| crystal | system | functional | remark | energy barrier relative to the adsorbed reactants [eV] | relative energy of the TS (separated reactants = 0) [eV] | transition-state energy relative to the adsorbed products [eV] |
|---|---|---|---|---|---|---|
| β-Si3N4(0001) with 6.0 NH2 and 6.0 NH per nm² | reaction N-GaEt2* + NH3 + NH3 → N-GaEt(NH2)* + C2H6 + NH3 (co-reactant's ligand exchange; following N-H* + GaEt3 → N-GaEt2* + C2H6; the grafted Ga is bonded to one N and one NH2 of the surface), 1.50 nm² cell | RPBE//r2SCAN+rVV10 | r2SCAN+rVV10 missed its lab check on barriers | 1.22 | 1.12 | 1.96 |